First-principles data

## Y3IrZn3 in C2/m, #12
r2SCAN results
L*: 78
a*: 0.00
color parameter b*: 6
colour coordinate C* (CIELAB): 6

## Sr8NiPd2 in C2/m, #12
r2SCAN+rVV10 results
magnetic moment: 0.03 μ_B/atom

## CoPt2 in Immm, #71
r2SCAN results
electric field gradient (EFG) V_zz at cobalt nuclei: -3.75 ×10²¹ V/m²
EFG asymmetry parameter η at the Co site: 0.80
magnitude of the Co quadrupole coupling constant: 38.1 MHz
position of the highest-frequency peak in the cobalt NQR spectrum: 7.60 MHz

## Y2Cu2Al in P4/mbm, #127
r2SCAN results
volume per atom: 20.1 A^3/atom

## Ca2PbSnTe4 in I4/mmm, #139
r2SCAN+rVV10 results
electron density-of-states effective mass: 0.37 m0
effective density of states at the conduction band edge at 300 K: 5.6e+18 cm⁻³
energy separation to the next conduction band: 0.05 eV
effective hole mass: 0.095 m0
valence-band density-of-states effective mass: 0.14 m0
effective DOS N_v (T = 300 K): 1.3e+18 cm⁻³

## TlBaPSe4 in P21/m, #11
HSE06 results
calculated E_g: 1.99 eV

## PtZr6N4 in Cmcm, #63
r2SCAN results
density of states at the Fermi level: 0.38 per eV per atom

## BeCdSn2P4 in I-4, #82
r2SCAN results
single-crystal elastic constant C11: 107 GPa
single-crystal elastic constant C12: 52.7 GPa
single-crystal elastic constant C13: 53.0 GPa
single-crystal elastic constant C33: 113 GPa
single-crystal elastic constant C44: 53.0 GPa
single-crystal elastic constant C66: 52.9 GPa

## Cs2AcUS4 in P2/m, #10
r2SCAN+rVV10 results
calculated E_g: 0.05 eV

## YCuZnSi2 in I-4m2, #119
r2SCAN results
ε_2^inter(0.5 eV): 70
ε_2^inter(0.75 eV): 41
ε_2^inter(1 eV): 25
ε_2^inter(1.25 eV): 25
ε_2^inter(1.5 eV): 23
ε_2^inter(2 eV): 18

## MgCo6Ga6 in Immm, #71
r2SCAN results
mean Bader effective charge Q_B of Mg: 1.65 e
mean Bader effective charge Q_B of Co: -0.24 e
mean Bader effective charge Q_B of Ga: -0.04 e

## TaCu2 in P6/mmm
r2SCAN results
single-crystal elastic constant C11: 342 GPa
single-crystal elastic constant C12: 120 GPa
single-crystal elastic constant C13: 102 GPa
single-crystal elastic constant C33: 401 GPa
single-crystal elastic constant C44: 55.2 GPa

## NaSrP3O9 in P-1, #2
r2SCAN results
single-crystal elastic constant C45: 1.9 GPa
single-crystal elastic constant C46: 4.4 GPa
single-crystal elastic constant C56: -0.5 GPa

## NaTl2AsO4 in P21/m, #11
r2SCAN results
volume per atom: 17.4 A^3/atom

## HoCo4B in P6/mmm, #191
r2SCAN results
volume per atom: 12.2 A^3/atom

## Na2V3O7 in P-3, #147
r2SCAN+U results
shortest V–O distance: 1.63 Å
shortest Na–O distance: 2.33 Å